With PBEsol on HSE06 geometries, we obtain for a niobium substitutional on hafnium neighboring an interstitial hydrogen atom in monoclinic HfO₂ (charge -1, spin 1/2, about C1 symmetry, nucleus: H with 1 Nb at 1.76 Å and 1 Hf at 2.26 Å, part of the defect, 1.76 Å from the atom with the most spin) an isotropic hyperfine constant a of the ¹H nucleus of -29.4 MHz, a ¹H anisotropic hyperfine constant b (A∥ = a + 2b) of 7.85 MHz and a Voronoi spin population of the atom of 0.000 electrons.